Simulation summary

Calculations on the aqueous conversion of [Cu(C4H13N3)(H2O)]⁺ (roughly tetrahedral, singlet, ligand bound by 3 amine N) to [Cu(C4H13N3)(H2O)2]⁺ (seesaw, singlet, ligand bound by 2 amine N) (balanced by liquid water; ligand, in any protonation state: diethylenetriamine) with ωB97M-V/SMD//B3LYP-D4 with no outer waters (remark: not checked against measurements) yield a ΔG°(25 °C) of 20.5 kJ mol⁻¹.